Calculated properties

Q: What does r2SCAN+rVV10 give for Ga4GeAs2Te (No. 121)?
A: The lattice thermal conductivity along a at 300 K by the Boltzmann equation in r2SCAN is 17.42 W/(m K), the lattice thermal conductivity along b at 300 K by the Boltzmann equation in r2SCAN is 17.42 W/(m K), the lattice thermal conductivity along c at 300 K by the Boltzmann equation in r2SCAN is 15.29 W/(m K), the free path beyond which half of the heat is carried at 300 K by the Boltzmann equation in r2SCAN is 150.6 nm, the mean lattice thermal conductivity with one isotope of each element at 300 K by the Boltzmann equation in r2SCAN is 17.15 W/(m K) and the share of the heat-carrying phonons' scattering that is by four-phonon collisions at 300 K by the Boltzmann equation in r2SCAN is 9.5 %.

Task: estimate the r2SCAN result for BiZnO3 (No. 146).
Answer: lattice thermal conductivity along a at 300 K by the Boltzmann equation in r2SCAN 2.04 W/(m K), lattice thermal conductivity along b at 300 K by the Boltzmann equation in r2SCAN 2.04 W/(m K), lattice thermal conductivity along c at 300 K by the Boltzmann equation in r2SCAN 1.90 W/(m K), free path beyond which half of the heat is carried at 300 K by the Boltzmann equation in r2SCAN 23.5 nm, mean lattice thermal conductivity with one isotope of each element at 300 K by the Boltzmann equation in r2SCAN 1.99 W/(m K) and share of the heat-carrying phonons' scattering that is by four-phonon collisions at 300 K by the Boltzmann equation in r2SCAN 11.0 %

Q: What does r2SCAN give for SrSiTeO6 (No. 149)?
A: The lattice thermal conductivity along a at 300 K by the Boltzmann equation in r2SCAN is 12.91 W/(m K), the lattice thermal conductivity along b at 300 K by the Boltzmann equation in r2SCAN is 12.91 W/(m K), the lattice thermal conductivity along c at 300 K by the Boltzmann equation in r2SCAN is 6.30 W/(m K), the free path beyond which half of the heat is carried at 300 K by the Boltzmann equation in r2SCAN is 35.0 nm, the mean lattice thermal conductivity with one isotope of each element at 300 K by the Boltzmann equation in r2SCAN is 10.85 W/(m K) and the share of the heat-carrying phonons' scattering that is by four-phonon collisions at 300 K by the Boltzmann equation in r2SCAN is 5.0 %.

Q: What does r2SCAN give for LN-type ZnSnO3?
A: The lattice thermal conductivity along a at 300 K by the Boltzmann equation in r2SCAN is 7.70 W/(m K), the lattice thermal conductivity along b at 300 K by the Boltzmann equation in r2SCAN is 7.70 W/(m K), the lattice thermal conductivity along c at 300 K by the Boltzmann equation in r2SCAN is 8.80 W/(m K), the free path beyond which half of the heat is carried at 300 K by the Boltzmann equation in r2SCAN is 63.0 nm, the mean lattice thermal conductivity with one isotope of each element at 300 K by the Boltzmann equation in r2SCAN is 8.16 W/(m K) and the share of the heat-carrying phonons' scattering that is by four-phonon collisions at 300 K by the Boltzmann equation in r2SCAN is 12.0 %.

Q: What does r2SCAN give for Zn2TeO5 (C2/c)?
A: The lattice thermal conductivity along a at 300 K by the Boltzmann equation in r2SCAN is 3.33 W/(m K), the lattice thermal conductivity along b at 300 K by the Boltzmann equation in r2SCAN is 2.59 W/(m K), the lattice thermal conductivity along c at 300 K by the Boltzmann equation in r2SCAN is 4.05 W/(m K), the free path beyond which half of the heat is carried at 300 K by the Boltzmann equation in r2SCAN is 13.7 nm, the mean lattice thermal conductivity with one isotope of each element at 300 K by the Boltzmann equation in r2SCAN is 3.39 W/(m K) and the share of the heat-carrying phonons' scattering that is by four-phonon collisions at 300 K by the Boltzmann equation in r2SCAN is 15.5 %.

Task: estimate the r2SCAN+rVV10 result for Ga2SnTe (No. 122).
Answer: lattice thermal conductivity along a at 300 K by the Boltzmann equation in r2SCAN 9.72 W/(m K), lattice thermal conductivity along b at 300 K by the Boltzmann equation in r2SCAN 9.72 W/(m K), lattice thermal conductivity along c at 300 K by the Boltzmann equation in r2SCAN 8.45 W/(m K), free path beyond which half of the heat is carried at 300 K by the Boltzmann equation in r2SCAN 144.6 nm, mean lattice thermal conductivity with one isotope of each element at 300 K by the Boltzmann equation in r2SCAN 9.47 W/(m K) and share of the heat-carrying phonons' scattering that is by four-phonon collisions at 300 K by the Boltzmann equation in r2SCAN 13.4 %

Q: What does r2SCAN give for ZnAl2GeN4 (I-42m)?
A: The lattice thermal conductivity along a at 300 K by the Boltzmann equation in r2SCAN is 82.09 W/(m K), the lattice thermal conductivity along b at 300 K by the Boltzmann equation in r2SCAN is 82.09 W/(m K), the lattice thermal conductivity along c at 300 K by the Boltzmann equation in r2SCAN is 73.65 W/(m K), the free path beyond which half of the heat is carried at 300 K by the Boltzmann equation in r2SCAN is 334.7 nm, the mean lattice thermal conductivity with one isotope of each element at 300 K by the Boltzmann equation in r2SCAN is 86.87 W/(m K) and the share of the heat-carrying phonons' scattering that is by four-phonon collisions at 300 K by the Boltzmann equation in r2SCAN is 2.5 %.

Experiment gives In0.5Ga0.5As (alloy, F-43m) a thermal conductivity of 0.05 W/(cm K) (polycrystal, lattice part, minimum of the alloy series).
Q: What does r2SCAN give for CuAu-I ordered In0.5Ga0.5As?
A: The lattice thermal conductivity along a at 300 K by the Boltzmann equation in r2SCAN is 22.16 W/(m K), the lattice thermal conductivity along b at 300 K by the Boltzmann equation in r2SCAN is 22.16 W/(m K), the lattice thermal conductivity along c at 300 K by the Boltzmann equation in r2SCAN is 19.32 W/(m K), the free path beyond which half of the heat is carried at 300 K by the Boltzmann equation in r2SCAN is 233.1 nm, the mean lattice thermal conductivity with one isotope of each element at 300 K by the Boltzmann equation in r2SCAN is 21.32 W/(m K) and the share of the heat-carrying phonons' scattering that is by four-phonon collisions at 300 K by the Boltzmann equation in r2SCAN is 11.1 %.

Q: What does r2SCAN+rVV10 give for ordered Hg0.75Zn0.25Te (No. 121) (remark: without scattering by electrons)?
A: The lattice thermal conductivity along a at 300 K by the Boltzmann equation in r2SCAN is 0.64 W/(m K), the lattice thermal conductivity along b at 300 K by the Boltzmann equation in r2SCAN is 0.64 W/(m K), the lattice thermal conductivity along c at 300 K by the Boltzmann equation in r2SCAN is 0.55 W/(m K), the mean lattice thermal conductivity with one isotope of each element at 300 K by the Boltzmann equation in r2SCAN is 0.61 W/(m K) and the lattice thermal conductivity in its best direction at 300 K by the Boltzmann equation in r2SCAN is 0.64 W/(m K).

Task: estimate the r2SCAN+rVV10 result for Bi4O7 (P-1).
Answer: lattice thermal conductivity along a at 300 K by the Boltzmann equation in r2SCAN 1.32 W/(m K), lattice thermal conductivity along b at 300 K by the Boltzmann equation in r2SCAN 1.06 W/(m K), lattice thermal conductivity along c at 300 K by the Boltzmann equation in r2SCAN 1.64 W/(m K), free path beyond which half of the heat is carried at 300 K by the Boltzmann equation in r2SCAN 12.8 nm, mean lattice thermal conductivity with one isotope of each element at 300 K by the Boltzmann equation in r2SCAN 1.34 W/(m K) and share of the heat-carrying phonons' scattering that is by four-phonon collisions at 300 K by the Boltzmann equation in r2SCAN 19.2 %

Task: estimate the r2SCAN result for Y2MgTe4 (Fd-3m).
Answer: lattice thermal conductivity along a at 300 K by the Boltzmann equation in r2SCAN 3.85 W/(m K), lattice thermal conductivity along b at 300 K by the Boltzmann equation in r2SCAN 3.85 W/(m K), lattice thermal conductivity along c at 300 K by the Boltzmann equation in r2SCAN 3.85 W/(m K), free path beyond which half of the heat is carried at 300 K by the Boltzmann equation in r2SCAN 130.1 nm, mean lattice thermal conductivity with one isotope of each element at 300 K by the Boltzmann equation in r2SCAN 3.91 W/(m K) and share of the heat-carrying phonons' scattering that is by four-phonon collisions at 300 K by the Boltzmann equation in r2SCAN 11.9 %

Task: estimate the r2SCAN+rVV10 result for Y2CTe (No. 194) (remark: without scattering by electrons; metallic, and in good metals electrons carry most of the heat; the lattice part leaves out scattering by electrons, so may be too high).
Answer: lattice thermal conductivity along a at 300 K by the Boltzmann equation in r2SCAN 6.00 W/(m K), lattice thermal conductivity along b at 300 K by the Boltzmann equation in r2SCAN 6.00 W/(m K), lattice thermal conductivity along c at 300 K by the Boltzmann equation in r2SCAN 6.70 W/(m K), mean lattice thermal conductivity with one isotope of each element at 300 K by the Boltzmann equation in r2SCAN 6.35 W/(m K) and lattice thermal conductivity in its best direction at 300 K by the Boltzmann equation in r2SCAN 6.70 W/(m K)